Formula  Symmetry  Case  Method  Result
TbAl2  Fd-3m  Y substituting for Tb, 25% Y  PBEsol  density of states within about 0.4 eV of the Fermi level 1.996 states/eV per atom; spin polarisation near the Fermi level -74.54 %; net spin moment of the cell 18.77 μB; largest spin moment on one atom 6.042 μB
Mg2HgZnS4  I-42m  -  PBEsol  electron effective mass 0.19 m_e
Hg$_{3}$ZrSe$_{2}$Cl$_{6}$  P2$_{1}$/c  gallium dopant on a mercury site (site 1 of 2), 8.33% Ga substitution  r2SCAN+D3(BJ)  lattice constant a 6.568 Å; lattice constant b 7.466 Å; lattice constant c 13.32 Å; change in volume per atom 0.073 %
RuCu$_{8}$Al$_{3}$  P3m1  neutral antisite aluminum on the copper sublattice (site 2 of 8), 36-atom supercell, elemental reference states  PET-MAD-S 1.6 (machine-learned potential)  formation energy -0.57 eV
TiPSe$_{4}$  P2/m  -  rev-vdW-DF2  calculated band gap 0.00 eV
BaRh2In  R-3m  (11-20) surface, 11.5 Å film  optB88-vdW  work function 3.48 eV
Ca3Mg2Au3  P-31m  neutral Ca vacancy, 48-atom cell, from the pure elements  PBEsol  formation energy 2.10 eV
(010)-oriented InGa$_{4}$PAs$_{4}$ surface  Imm2  slab thickness = 4.0 Å  r2SCAN  calculated band gap 1.57 eV